formula; case; theory; remark; result
SiH₂I₂* → SiHI₂* + H* on Si-terminated NiSi₂(111) with 15.6 Si/nm² preadsorbed; surface cell area 1.15 nm²; RPBE//rev-vdW-DF2; "a lower path, on which other bonds change too, may exist; only an estimate, as no saddle converged; it binds differently on the clean surface"; energy of the transition state less that on the clean surface, both relative to the gas -0.01 eV
H₂ on Si-terminated CoSi₂(111) with 9.9 Cl atoms per nm² preadsorbed; surface cell area 1.12 nm²; optB88-vdW//rev-vdW-DF2; "the same calculation in rev-vdW-DF2 missed its lab check on clean surfaces; the surface itself rearranges; the layer rearranges into a lower form than its reference; may include a further rebuilding of the surface"; "adsorption energy (negative if bound) -0.07 eV; change in adsorption energy from the clean surface (positive if weaker) 0.00 eV"